Computed values

MACE-MPA-0 (machine-learned potential) gives BaAl2HfO6 [I-42m, no. 121] (remark: without LO-TO splitting) a highest zone-center phonon of 680 cm-1.
GGA-PBE predicts that ordered Cd0.5Zn0.5Ga2O4 [F-43m, no. 216] (remark: doubtful: it includes the strain energy of another functional's geometry) has a formation energy of -1.68 eV/atom.